Computed values

Compound  Space group  System  Theory  Result
strontium gallium oxide (Sr5Ga6O14)  P21/c  substitutional zirconium impurity at the gallium site (Zr_Ga)  the study of a defect in HSE06 (in r2SCAN's lattice)  HSE06 defect acceptor level above the VBM 4.74 eV; HSE06 trap depth of the deepest defect level, relative to the nearest band edge 0.08 eV; Zr donor level below the conduction band minimum (HSE06) 0.08 eV
sodium calcium chloride (NaCa2Cl5)  Cmcm  substitutional lanthanum impurity at the calcium site (La_Ca)  the study of a defect in HSE06 (with r2SCAN+rVV10's lattice and size correction)  HSE06 defect acceptor level above the VBM 6.10 eV; HSE06 trap depth of the deepest defect level, relative to the nearest band edge 1.33 eV; dopant donor level below the CBM (HSE06) 1.33 eV